Calculated properties

Task: estimate the PBE result for TiNbCN (space group R3m).
Answer: mean atomic volume 10.5 Å^3/atom

Q: What does LDA give for a two-dimensional crystal of PbSe (in-plane uniaxial ε = +1%, ⊥ shortest lattice translation, other dimensions kept constant)?
A: The electron band mass is 0.12 m_e.

Q: What does PBEsol give for Ga5P2As3 (space group R3m, No. 160) (-3% (0001) biaxial strain)?
A: The hole eff. mass (directional harmonic avg.) is 0.156 m_e, the strain energy E_s is 23.23 meV per atom and the ⟨σ_∥⟩ (tension positive) is -5.865 GPa.

Q: What does rev-vdW-DF2 give for MgGeTe3 (space group Pm, No. 6)?
A: The mean atomic volume is 30.0 Å^3/atom.

Task: estimate the PBE+D3(BJ) result for MoTaN2I2 (space group P-6m2, No. 187).
Answer: heat of formation 0.09 eV per atom

Q: What does r2SCAN+rVV10 give for Ni2LuB2Ge (space group I4/mmm, No. 139) (remark: doubtful: it includes the strain energy of another functional's geometry)?
A: The heat of formation is -0.12 eV per atom.

Task: estimate the PBE result for GaAl2Sb2As (space group P3m1) (+3% biaxial strain in the (10-10) plane, other dimensions held) (remark: without LO-TO splitting).
Answer: ω_max(Γ) 315 1/cm

Task: estimate the PBEsol result for Ag6YEr (space group R-3m, No. 166).
Answer: mean atomic volume 19.6 Å^3/atom